Within LAK with a full core hole on r2SCAN geometries, an O atom (of a hydroxyl; neighbours Ga at 2.00 Å (which has 4 O), Zn at 2.04 Å (4 O), Zn at 2.10 Å (4 O); H at 0.983 Å; 0.98 Å from the defect) at interstitial H (charge +1; as a hydroxyl; nearest metals Ga at 2.4 Å, Zn at 2.4 Å, Zn at 2.6 Å, Zn at 2.9 Å and Zn at 3.2 Å) in amorphous InGaZnO₄ cooled from the melt at 270 K/ps (convolved with a 1 eV broadening function, energies calibrated on the observed peak of ZnO) (remark: such values missed their lab check; a learned potential made the glass) is found to have an O K-edge absorption onset at a cross section of 0.25 Mb of 534.23 eV, an O K-edge absorption centroid position in the 528–548 eV window of 539.43 eV and an O K-edge XAS peak position (only peak) of 537.4 eV.